Simulation summary

Crystal	Symmetry	Case	Method	Remark	Result
Gd-doped tetragonal (P42/nmc) HfO2 with Gd on 12.5% of cation sites and compensating vacancies on 3.12% of O sites	-	clamped to the polar phase's (001) plane at +2% biaxial strain, in its own lowest orientation, one quasi-random Hf28Gd4O62 cell	r²SCAN+rVV10	the tetragonal cell is distorted, and is tetragonal only on average	density (ρ) 9.777 g/cm3; effective polar phonon wavenumber 269 cm⁻¹
t-phase ZrO2 (space group P42/nmc) with 12.5 cation% Y and 12.5 cation% Nb	-	stress-free, one quasi-random Zr24Y4Nb4O64 cell	r²SCAN+rVV10	-	density (ρ) 6.012 g/cm3; effective polar phonon wavenumber 247 cm⁻¹
wurtzite-structure AlN containing 8.33 at.% magnesium and 8.33 at.% hafnium relative to total cations	-	(0001) film at +2% biaxial strain, one quasi-random Al40Mg4Hf4N48 cell	r²SCAN+rVV10	-	density (ρ) 3.981 g/cm3; effective polar phonon frequency perpendicular to c 615 cm⁻¹; effective polar phonon frequency along c 523 cm⁻¹
solid Mn(C14H23)2 (C14H23 has SMILES CC(C)c1cc(C(C)C)c(C(C)C)[cH-]1)	-	molecular crystal, space group P-1, 1 formula unit per primitive cell	rev-vdW-DF2	-	D_calc 1.210 g/cm3
solid Al(iPr-guan)3	-	molecular crystal, space group P-1, 2 formula units per primitive cell, hypothetical packing copied from the In analogue	rev-vdW-DF2	-	D_calc 1.111 g/cm3; lowest Γ-point optical phonon wavenumber 25 cm⁻¹
polar orthorhombic (Pca21) ZrO2 with Sr on 3.12% of the cation sites and compensating vacancies on 1.56% of the O sites	-	(111) film at +1% biaxial strain, one quasi-random Zr31SrO63 cell	r²SCAN+rVV10	-	density (ρ) 5.895 g/cm3; effective polar phonon wavenumber 291 cm⁻¹
solid W(iPr-guan)(C3H7N)Cl3 (C3H7N has SMILES CC(C)[N-2])	-	molecular crystal, space group P-1, 2 formula units per primitive cell, an ordered model of a disordered crystal	rev-vdW-DF2	-	D_calc 1.822 g/cm3
t-phase ZrO2 (P42/nmc) doped with 12.5% Ga (cation-site basis) and 6.25% F (anion-site basis)	-	stress-free, one quasi-random Zr28Ga4O60F4 cell	r²SCAN+rVV10	the tetragonal cell is distorted, and is tetragonal only on average	density (ρ) 5.971 g/cm3; effective polar phonon wavenumber 245 cm⁻¹
ditantalum silicide	I4/mcm	Si randomly substituted for Ta, 6.2 per 100 lattice sites, or 9% of the Ta sites	DFT (PBEsol)	-	D_calc 12.8 g/cm3; volume dilatation referred to a perfect lattice of as many sites (uncertain by no less than 0.5 percentage points) -1.0 %
cobalt	P6_3/mmc	P randomly substituted for Co, 6.2 per 100 lattice sites, begun with parallel moments	DFT (PBEsol)	-	D_calc 9.27 g/cm3; volume dilatation referred to a perfect lattice of as many sites (uncertain by no less than 0.5 percentage points) -0.5 %
solid Hf(C6H10NO2)2(OtBu)2 (C6H10NO2 has SMILES CC([O-])=CC(=O)N(C)C)	-	molecular crystal, space group C2/c, 2 formula units per primitive cell, hypothetical packing copied from the Ti analogue	rev-vdW-DF2	-	D_calc 1.550 g/cm3; unique-axis length 15.448 angstrom
tetragonal ZrO2 (P42/nmc)	-	clamped to the polar phase's (101) plane at -1% biaxial strain, in its own lowest orientation	r²SCAN+rVV10	-	density (ρ) 6.154 g/cm3; effective polar phonon wavenumber 227 cm⁻¹
monoclinic (P21/c) Hf0.25Zr0.75O2 with Sc on 6.25% of the cation sites and compensating vacancies on 1.56% of the O sites	-	stress-free, one quasi-random Zr23Hf7Sc2O63 cell	r²SCAN+rVV10	-	density (ρ) 6.624 g/cm3; effective polar phonon wavenumber 349 cm⁻¹
Al-doped tetragonal (P42/nmc) ZrO2 with Al on 12.5% of cation sites and compensating vacancies on 3.12% of O sites	-	stress-free, one quasi-random Zr28Al4O62 cell	r²SCAN+rVV10	the tetragonal cell is distorted, and is tetragonal only on average	density (ρ) 5.740 g/cm3; effective polar phonon wavenumber 286 cm⁻¹
polar orthorhombic (Pca21) HfO2 with Y on 6.25% of the cation sites, Ti on 3.12% of the cation sites and compensating vacancies on 1.56% of the O sites	-	stress-free, one quasi-random Hf29Y2TiO63 cell	r²SCAN+rVV10	-	density (ρ) 9.957 g/cm3; effective polar phonon wavenumber 299 cm⁻¹
nickel monoaluminide	Pm-3m	random distribution of interstitial hydrogen, 2.8 per 100 lattice sites	DFT (PBEsol)	-	D_calc 6.03 g/cm3; volume dilatation referred to a perfect lattice of as many sites (uncertain by no less than 0.5 percentage points) 1.2 %
solid Zn(C10H18NO)2 (C10H18NO has SMILES CCC(CC)N=C(C)C=C(C)[O-])	-	molecular crystal, space group P21/c, 4 formula units per primitive cell	rev-vdW-DF2	-	D_calc 1.282 g/cm3; unique-axis length 12.491 angstrom
RhSi	Pnma	randomly placed interstitial O atoms, 6.0 per 100 lattice sites	DFT (PBEsol)	many defects may have changed form on relaxing	D_calc 7.79 g/cm3; volume dilatation referred to a perfect lattice of as many sites (uncertain by no less than 0.5 percentage points) 4.8 %
wurtzite ZnO alloyed with Mg at 50% of the cation sites	-	(0001) film at +1% biaxial strain, one quasi-random Zn24Mg24O48 cell	r²SCAN+rVV10	-	density (ρ) 4.279 g/cm3; effective polar phonon frequency perpendicular to c 456 cm⁻¹; effective polar phonon frequency along c 403 cm⁻¹
solid C16H48O2Si8 (SMILES C[Si](C)(C)O[Si]1(C)[Si](C)(C)[Si](C)(C)[Si](C)(O[Si](C)(C)C)[Si](C)(C)[Si]1(C)C)	-	molecular crystal, space group P21/c, 2 formula units per primitive cell	rev-vdW-DF2	-	D_calc 1.079 g/cm3; unique-axis length 10.782 angstrom
wurtzite Al0.67Sc0.33N alloyed with La at 12.5% of the cation sites	-	stress-free, one quasi-random Al26Sc16La6N48 cell	r²SCAN+rVV10	-	density (ρ) 4.003 g/cm3; effective polar phonon frequency perpendicular to c 509 cm⁻¹; effective polar phonon frequency along c 426 cm⁻¹
Hf0.5Zr0.5O2 in the polar orthorhombic (Pca2₁) phase with anion-site N (3.12%) and compensating vacancies on 1.56% of the O sites	-	(001) film at +2% biaxial strain, one quasi-random Hf16Zr16O61N2 cell	r²SCAN+rVV10	-	density (ρ) 7.987 g/cm3; effective polar phonon wavenumber 289 cm⁻¹
solid Al(C19H36N3)Cl2 (C19H36N3 has SMILES CC(C)N(C(=NC1CCCCC1)[N-]C1CCCCC1)C(C)C)	-	molecular crystal, space group C2/c, 2 formula units per primitive cell	rev-vdW-DF2	-	D_calc 1.212 g/cm3; unique-axis length 10.119 angstrom
solid Co(C14H24N2)(C5H5) (C14H24N2 has SMILES C(C=NC1CCCCC1)=NC1CCCCC1)	-	molecular crystal, space group P-1, 2 formula units per primitive cell	rev-vdW-DF2	-	D_calc 1.364 g/cm3; lowest Γ-point optical phonon wavenumber 26 cm⁻¹